Calculated properties

Pb<sub>3</sub>U [P4/mmm, #123] by PBEsol -> electronic density of states near the Fermi level (within about 0.4 eV) 1.876 states/eV per atom, largest local magnetic moment (spin contribution) 2.351 μ_B; vs experiment: Pb3U (AuCu3 type, Pm-3m): ordered moment 1.7 μB (for U, neutron diffraction or Mössbauer)
CdSb<sub>4</sub>Sc<sub>4</sub>Se [R3m, #160] by mBEEF -> hole effective mass m<sub>h</sub>* harmonically averaged over directions 1.815 m₀